{"formula": "a-SnZnO_x (Sn:Zn = 2:1)", "xc": "DFT-HSE06", "remark": "a learned potential made the glass; not checked against measurements", "share of the highest filled state on Sn [%]": 2, "share of the highest filled state on Zn [%]": 9, "share of the highest filled state on O [%]": 89}